Computed values

## SrIr6SiAs3 (P-6m2)
DFT (r2SCAN) results
mean Sr Bader volume: 15.5 Å³
mean Ir Bader volume: 17.6 Å³
mean Si Bader volume: 7.3 Å³
mean As Bader volume: 14.9 Å³

## YFeRu (Imma)
DFT (r2SCAN) results
V_zz(Y): -1.07 ×10²¹ V/m²
EFG asymmetry parameter η at the Y site: 0.16
V_zz(Fe): -4.18 ×10²¹ V/m²
EFG asymmetry parameter η at the Fe site: 0.27
V_zz(Ru): -6.39 ×10²¹ V/m²
EFG asymmetry parameter η at the Ru site: 0.03

## Na2ZnH4 (Pnma)
DFT (r2SCAN) results
m_e*[001]: 0.46 mₑ
electron effective mass along [100]: 0.47 mₑ
electron effective mass along [010]: 2.0 mₑ

## BeCdGe2As4 (I-4)
r2SCAN shifted to the HSE06 gap results
calculated offset of the absorption onset above the band gap: 0.21 eV
direct absorption edge (α = 10 μm⁻¹): 1.92 eV
direct contribution to the absorption coefficient at 589 nm: 21 per μm
ideal PCE at 0.5 μm absorber thickness (direct transitions only): 26.3 %

## PuNiAs (P63/mmc)
DFT (r2SCAN) results
plutonium site moment: 4.90 μ_B
nickel site moment: -0.27 μ_B
arsenic site moment: -0.08 μ_B

## SrPb5Te6 (C2/m)
r2SCAN+rVV10 results
tellurium 5p band centre (filled states only, valence band top at zero): -1.74 eV

## Na4LaNp3Se8 (R-3m)
r2SCAN+rVV10 results
electron band mass: 0.52 mₑ

## Mg3SeS2 (Cc)
hybrid DFT (HSE06) results
calculated energy band gap: 4.1 eV